Computed values

We ran DFT (r2SCAN) on an O vacancy with added H near the interface of orthorhombic Hf0.5Zr0.5O2(100) on amorphous SiO2 (0.7 Å into the orthorhombic Hf0.5Zr0.5O2 from interface 1) (remark: one site in one model; the passivant doesn't stay bonded at the defect; includes a wider rearrangement of the stack; its depth differs with its charge; the same calculation in HSE06 missed its lab check) and found that its CTL (+3/+1) relative to the o-Hf0.5Zr0.5O2 VBM is 2.67 eV.
When the B-C pair (B_{Si}–C_{i}) in diamond cubic Si (ground-state structure at each charge state q) is calculated with DFT (r2SCAN), the minimum eigenvalue of the elastic dipole tensor P(q = +1), electron chemical potential at the VBM (positive for a defect that expands the host) is -7.6 eV, the middle eigenvalue of the elastic dipole tensor, charge state +1, E_F at the valence band maximum (positive for lattice expansion) is -7.6 eV and the maximum principal elastic dipole, charge +1, E_F − E_VBM = 0 (positive for expansion) is 8.6 eV.
When an O atom (bonded to 2 In and 1 Ga; 3.90 Å from the defect) at an O vacancy (charge +2; the missing O was bonded to 1 In and 2 Ga; nearest metals Ga at 1.7 Å, Ga at 1.8 Å, In at 2.1 Å, Ga at 3.0 Å and Ga at 3.2 Å) in amorphous oxide of In and Ga in the atomic ratio 1:1 is calculated with DFT (r2SCAN) (remark: such values missed their lab check; a learned potential made the glass), the ¹⁷O quadrupolar coupling constant C_Q is 4.88 MHz and the asymmetry η_Q of the quadrupole coupling tensor is 0.61.
When the reaction Si-C + H2O → Si-OH + H-C of one molecule with one Si-C bond in SiBCN glass (H atomic fraction 8%, model stoichiometry Si28B24N54C8H10) (one bond chosen as representative, 1.81 Å long, coordination 2 N + 2 C at the attacked Si and 2 B + 2 Si at the leaving C, angles to the bond at that C 81°, 104°, 132°) is calculated with r2SCAN on r2SCAN+rVV10 geometries (remark: not checked against measurements; the glass is a bond-switching model; this glass's gap and easiest reactions may be those of defects), the initial-state energy (molecule next to the bond) referenced to the free gas and the bare glass is -0.53 eV.
We ran r2SCAN+rVV10 on pyrrole adsorbed on amorphous SiO2 with 2.1 OSiMe3 and 2.1 OH per nm² (coverage 0.69 per nm², intact) (remark: distant slab atoms move, so it may depend on the cell's size; one small patch, and a learned potential made the glass; the surface is metastable, as it has a lower form) and found that its surface distortion energy is 0.10 eV, its distortion energy of the adsorbate, E_dist,ads is 0.01 eV, its interaction energy between the distorted adsorbate and distorted surface is -0.71 eV and its dispersion component of the adsorption energy from the nonlocal correlation functional is -0.36 eV.
We ran RPBE + harmonic transition-state theory on rescaled r2SCAN geometries and vibrations on diffusion of interstitial H in AlTa2C (space group P6_3/mmc, no. 194) (in the (001) plane, along the overall fastest direction, excluding tunneling) (remark: not checked against measurements) and found that its common logarithm of the diffusion constant in m² s⁻¹ at 100 °C is -12.5, its common logarithm of the diffusion constant in m² s⁻¹ at 400 °C is -9.8, its common logarithm of the diffusion constant in m² s⁻¹ at 800 °C is -8.5, its activation energy for diffusion from the Arrhenius slope at 400 °C is 0.46 eV and its log10 of the diffusion pre-exponential factor D_0 (m²/s) at 400 °C is -6.4.
When free-standing ML InSe containing one (SH)_Se center is calculated with dielectric-dependent range-separated hybrid r2SCAN (remark: such values missed their lab check), the E(+/−) - E_VBM is 2.09 eV, the E_CBM - E(+/−) is 1.09 eV and the CTL (+1/-1) w.r.t. vacuum is -4.86 eV.
We ran transition-state theory on optB88-vdW//r2SCAN+rVV10 on the reaction Ru(dmbd)(CO)3 → Ru(dmbd)(CO)3* (between the inhibitors; Ru(dmbd)(CO)3 = tricarbonyl(2,3-dimethylbutadiene)ruthenium) at a full inhibitor layer of butanal (bound by butanal → C4H7O* + ½ H2; 3.8 per nm²), less one molecule per cell, on clean (0001) surface of ruthenium (1.57 nm² supercell, gas pressure 10 Pa) (remark: not checked against measurements; from a constrained structure, not a true saddle; the inhibitors move aside, over an unknown barrier; the top may be a constrained point on the way into the layer; with estimated vibrations) and found that its log10 of the rate constant from the adsorbed state in s⁻¹ at 250 °C is 2.8.